Computed values

* BeO in P42/mnm: GGA-PBE calculated smallest direct gap 7.344 eV [observed: BeO (P63mc): band gap = 10.6 eV]